Within transition-state theory on HSE06-D3(BJ)//r2SCAN+rVV10, the reaction O-W(NtBu)2(NMe2)* + N2H4 → O-W(NtBu)2(NHNH2)* + HNMe2 (co-reactant's ligand exchange; following O-H* + W(NtBu)2(NMe2)2 → O-W(NtBu)2(NMe2)* + HNMe2; the grafted W is bonded to one O of the surface) on α-cristobalite SiO2(101) with 4.9 single silanols per nm² (1.63 nm² cell) (remark: r2SCAN+rVV10 missed its lab check on barriers; a higher saddle may lie on the way; a lower path may exist) is found to have a log10 of the reaction rate per free site (s⁻¹) from the gas phase at 1 Torr and 100 °C of -5.0, a log10 of the reaction rate per free site (s⁻¹) from the gas phase at 1 Torr and 200 °C of -3.7, a log10 of the reaction rate per free site (s⁻¹) from the gas phase at 1 Torr and 300 °C of -2.8, a log10 of the reaction rate per free site (s⁻¹) from the gas phase at 1 Torr and 400 °C of -2.1, a base-10 logarithm of the forward reaction rate constant (s⁻¹) from the adsorbed complex at 100 °C of -2.6 and a base-10 logarithm of the forward reaction rate constant (s⁻¹) from the adsorbed complex at 200 °C of 0.8.